Calculated properties

r2SCAN+rVV10 gives the etch step (*Si)GeCl3 + *Si-Cl → *Si-*Si + GeCl4(g), where the two that stay were already bonded before the step (GeCl4 leaving, with a neighbour's Cl; once the site has reacted with 2 Cl2; Ge in place of the reacting Si atom) on Si(100)-(2×1), with one Cl on each dimer atom (1.18 nm² cell) (remark: includes the strain of a crowded layer) a zero-point correction to the activation barrier (from an intermediate) of -0.02 eV and a zero-point correction to the reaction energy to the separated products of -0.04 eV.